perovskite BiSrO3 was studied in GW (G0W0 from r2SCAN), where its calculated VBM–CBM gap equals 1.30 eV.

YNi2Sb (P63/mmc) was studied in HSE06, where its calculated VBM–CBM gap equals 0.00 eV.

C7H14BiNO2S2 (P21) was studied in HSE06, where its calculated VBM–CBM gap equals 4.15 eV.

Within HSE06, monoclinic CuLa2SiN (P2_1/m, monoclinic) is found to have a calculated VBM–CBM gap of 0.00 eV.

Within HSE06, triclinic BaHf15O31 (barium hafnium oxide) (P1, triclinic) is found to have a calculated VBM–CBM gap of 4.92 eV.

Within r2SCAN, tetragonal Ni-Pd-Zn compound NiPd6Zn (P4/mmm, tetragonal) is found to have a calculated VBM–CBM gap of 0.00 eV.

Within r2SCAN+rVV10, monoclinic GaBa2AsN (P2_1/m, monoclinic) is found to have a calculated VBM–CBM gap of 0.00 eV.

Within r2SCAN, hexagonal Y3RuIn3Ge2 (yttrium ruthenium indium germanide) (P-62m, hexagonal) is found to have a calculated VBM–CBM gap of 0.00 eV.

Within r2SCAN, tetragonal Sc-Rh-Pt compound ScRh2Pt (P4/mmm, tetragonal) is found to have a calculated VBM–CBM gap of 0.00 eV.

Within HSE06, tetragonal Fe-Pt-Sn compound FePt6Sn (P4/mmm, tetragonal) is found to have a calculated VBM–CBM gap of 0.00 eV.

Within r2SCAN, rhombohedral V2PtC (vanadium platinum carbide) (R-3m, rhombohedral) is found to have a calculated VBM–CBM gap of 0.00 eV.

Within r2SCAN+rVV10, tetragonal La2YAs2 (lanthanum yttrium arsenide) (P4/mbm, tetragonal) is found to have a calculated VBM–CBM gap of 0.00 eV.

Sr4Ga2O7 (P21/c) was studied in HSE06, where its calculated VBM–CBM gap equals 4.79 eV.

orthorhombic SrGa4Te7 (strontium gallium telluride) (Pmn2_1, orthorhombic) was studied in HSE06, where its calculated VBM–CBM gap equals 1.85 eV.

rhombohedral Rb6ZnBr8 (rubidium zinc bromide) (R-3, rhombohedral) was studied in HSE06, where its calculated VBM–CBM gap equals 4.69 eV.

Within HSE06, triclinic Li4ReO5 (lithium rhenium oxide) (P-1, triclinic) is found to have a calculated VBM–CBM gap of 1.68 eV.